First-principles data

Within DFT-PBE, a substitutional Ag impurity at the Pd site (Ag_Pd) (site 1 of 2) in Pd3Li3Al2 [Pmm2] (1 in 12) is found to have a near-Fermi-level density of states (DOS, window half-width ≈ 0.4 eV) of 0.400 states/eV per atom.
A substitutional C impurity at the B site (C_B) (site 1 of 2) in YSc3B8 [P6/mmm] (1 in 16) was studied in DFT (LDA), where its near-Fermi-level density of states (DOS, window half-width ≈ 0.4 eV) equals 0.301 states/eV per atom.
A neutral interstitial H atom (H_i) in L10 PtFe (32-atom cell) was studied in DFT-PBEsol (remark: not the ground state), where its near-Fermi-level density of states (DOS, window half-width ≈ 0.4 eV) equals 1.165 states/eV per atom and its net spin magnetisation per cell equals 0.007 μ_B.
Within DFT-PBE, Fe [Fm-3m] (remark: doubtful) is found to have a near-Fermi-level density of states (DOS, window half-width ≈ 0.4 eV) of 1.624 states/eV per atom.
Within DFT-PBE, Ge substituting for Ga in InGaSe3 [R3c] (12.5% Ge) is found to have a near-Fermi-level density of states (DOS, window half-width ≈ 0.4 eV) of 0.097 states/eV per atom.
A substitutional Si impurity at the Ge site (Si_Ge) (3-fold site) in Cr3Ge2 [P-6m2] (1 in 12) was studied in DFT (LDA), where its near-Fermi-level density of states (DOS, window half-width ≈ 0.4 eV) equals 0.824 states/eV per atom.
Within DFT-PBEsol, a substitutional Se impurity at the N site (Se_N) (next to 4 Hf and 2 Zr) in HfZrN2 [P4/mmm] (1 in 16) is found to have a near-Fermi-level density of states (DOS, window half-width ≈ 0.4 eV) of 0.307 states/eV per atom.
A substitutional Ga impurity (Ga_Ge) (site 2 of 2) in R8 Ge (1 in 32) was studied in GFN1-xTB (tight binding), where its near-Fermi-level density of states (DOS, window half-width ≈ 0.4 eV) equals 0.167 states/eV per atom.
AlB2-type MnB2 [P6/mmm] was studied in revTPSS, where its near-Fermi-level density of states (DOS, window half-width ≈ 0.4 eV) equals 0.219 states/eV per atom and its largest local spin magnetic moment μ_spin equals 2.472 μ_B. When it is measured, the ordered moment is 2.6 μB (for Mn, 77 K).
Within WC, a neutral Ru interstitial in Zr2RuC [P63/mmc] (32-atom cell) is found to have a near-Fermi-level density of states (DOS, window half-width ≈ 0.4 eV) of 0.651 states/eV per atom.
Within DFT-PBEsol, a substitutional Au impurity at the Ni site (Au_Ni) in CoNiSi4 [R-3m] (1 in 4) is found to have a near-Fermi-level density of states (DOS, window half-width ≈ 0.4 eV) of 0.193 states/eV per atom.
Within DFT-PBE, Si substituting for Al in C11b Cr2Al [I4/mmm] (1 in 9) is found to have a near-Fermi-level density of states (DOS, window half-width ≈ 0.4 eV) of 0.791 states/eV per atom.
A substitutional S impurity at the C site (S_C) in ScTaC2 [R-3m] (1 in 14) was studied in DFT-PBE, where its near-Fermi-level density of states (DOS, window half-width ≈ 0.4 eV) equals 0.158 states/eV per atom.
A two-dimensional structure of Ta3NbSe8 was studied in rSCAN, where its near-Fermi-level density of states (DOS, window half-width ≈ 0.4 eV) equals 0.605 states/eV per atom.
A substitutional Bi impurity at the Nb site (Bi_Nb) in NbWSe4 [P-3m1] (25% Bi) was studied in DFT-r2SCAN, where its near-Fermi-level density of states (DOS, window half-width ≈ 0.4 eV) equals 0.376 states/eV per atom.
Co2NiAl [I4/mmm] was studied in DFT-r2SCAN, where its near-Fermi-level density of states (DOS, window half-width ≈ 0.4 eV) equals 0.867 states/eV per atom, its spin polarization P close to the Fermi level equals -65.04 % and its largest local spin magnetic moment μ_spin equals 1.678 μ_B.